[ωB97M-V/SMD//B3LYP-D4] third activated complex of the reaction in which HF splits the germanium–silicon bond of Ge(SiH₃)(OH)F-SiH₃ (a cluster mimicking SiGe) in aqueous solution, 3 further explicit waters, etchant at 1 mol/L, associative path; at this point: 2 H transfers: intrinsic atomic orbital charge on the central Ge = 1.42 e, intrinsic atomic orbital charge on the leaving Si = -0.25 e
[ωB97M-V/SMD//B3LYP-D4] intermediate in the aqueous cleavage of the Ge-Ge bond of GeH(GeH3)2-GeH3 (a cluster model of germanium) by OH⁻ with N(CH3)4⁺, 3 further explicit waters, etchant at 1 mol/L, its parts already together, direct path with no adduct; at this point: with the bond broken and a new group on the center: intrinsic atomic orbital charge on the central Ge = 0.54 e, intrinsic atomic orbital charge on the leaving Ge = -0.40 e, Ge-O Wiberg bond order (new bond) = 0.72
[ωB97M-V/SMD//B3LYP-D4] GeH₃-SiH₃ cluster model of SiGe at the second transition state of NH₃-mediated Ge–Si bond hydrolysis in water, 3 further explicit waters, etchant at 1 mol/L, direct path with no adduct; at this point: H transfer: intrinsic atomic orbital charge on the central Ge = 0.79 e, intrinsic atomic orbital charge on the leaving Si = -0.01 e
[ωB97M-V/SMD//B3LYP-D4] second intermediate in the aqueous cleavage of the Ge-Ge bond of Ge(OH)3-GeH3 (a cluster model of germanium) by HF with H3O⁺, 3 further explicit waters, etchant at 1 mol/L, its parts already together, associative path; at this point: with the bond broken and a new group on the center: intrinsic atomic orbital charge on the central Ge = 1.86 e, intrinsic atomic orbital charge on the leaving Ge = -0.34 e, Ge-F Wiberg bond order (new bond) = 0.65
[ωB97M-V/SMD//B3LYP-D4] third transition state in the aqueous cleavage of the Ge-Ge bond of GeH(GeH3)(OH)-GeH3 (a cluster model of germanium) by F⁻ with NH4⁺, 3 further explicit waters, etchant at 1 mol/L, its parts already together, direct path with no adduct; at this point: H transfer: intrinsic atomic orbital charge on the central Ge = 1.05 e, intrinsic atomic orbital charge on the leaving Ge = -0.13 e
[ωB97M-V/SMD//B3LYP-D4] second transition state in the aqueous oxidation of the Ge-Ge bond of Ge(OH)F2-GeH3 (a cluster model of germanium) by peracetic acid, 3 further explicit waters, etchant at 1 mol/L, multistep oxidation; at this point: H transfer: intrinsic atomic orbital charge on the central Ge = 0.95 e, intrinsic atomic orbital charge on the leaving Ge = 0.83 e
[ωB97M-V/SMD//B3LYP-D4] first intermediate in the aqueous cleavage of the Ge-Ge bond of GeH(GeH3)(OH)-GeH3 (a cluster model of germanium) by F⁻ with NH4⁺, 3 further explicit waters, etchant at 1 mol/L, its parts already together, direct path with no adduct; at this point: with the bond broken and a new group on the center: intrinsic atomic orbital charge on the central Ge = 1.08 e, intrinsic atomic orbital charge on the leaving Ge = -0.38 e, Ge-F Wiberg bond order (new bond) = 0.55
[ωB97M-V/SMD//B3LYP-D4] seventh intermediate in the aqueous oxidation of the Ge-Si bond of Ge(OH)3-SiH3 (a cluster model of SiGe) by peracetic acid with HF, 3 further explicit waters, etchant at 1 mol/L, its parts already together, multistep oxidation; at this point: with the bond broken and nothing in its place: intrinsic atomic orbital charge on the central Ge = 0.87 e, intrinsic atomic orbital charge on the leaving Si = 1.00 e